DFT results

## baddeleyite-type HfO2, interstitial Co (Co_i), at the energy minimum of the migration path
DFT-PBEsol results
remark: a rival form or path lies close; the supercell may bias an open shell's anisotropy; not checked against measurements
minimum principal component of the elastic dipole tensor for q = 0 (positive = expansive): 2.7 eV
median of the three elastic dipole tensor eigenvalues for the defect with charge 0 (positive when the crystal tends to expand): 5.0 eV
highest principal component of the elastic dipole tensor, P_max (charge state 0, positive for expansion of the host): 12.8 eV